Calculated properties

As₂Se₃ [#166], two-dimensional structure, layer count 2 by r²SCAN+rVV10 → calculated electronic band gap 0.66 eV [experimental value: bulk As2Se3 (amorphous): optical gap 1.8 eV (approximate)]
Ag₆Sc₃Na₃As₄P₂ [#150], neutral As vacancy (next to 6 Ag and 3 Na), cell size N_atoms = 36 by r²SCAN+rVV10 (remark: doubtful) → total magnetic moment per cell 1 Bohr magnetons, largest single-site spin moment (m_max) 0.116 Bohr magnetons